Computed values

When tetragonal Nb24O25 (P4/mmm) is calculated with r²SCAN, the E_f is -2.21 eV atom⁻¹. Measurements on Lu2CdS4 (Fd-3m) find a density of 5.85 g/cm³ (spinel). We ran r²SCAN on cubic Lu2CdS4 (Fd-3m) and found that its density ρ is 5.78 g/cc, its energy above the convex hull of competing phases is -23 meV atom⁻¹ and its cohesive energy Ec is 4.97 eV atom⁻¹. We ran HSE06 on HfSn2GeO8 (I-42m) and found that its calculated energy gap is 3.93 eV. When orthorhombic ThPdSn (Pnma) is calculated with LDA, the bulk modulus K is 121 GPa.